Compound, Symmetry, Method, net magnetic moment μ [Bohr magnetons per atom]
tetragonal FeRh2Pd, P4mm, WC, 0.71
tetragonal CrMnS2, P4/mmm, WC, 2.05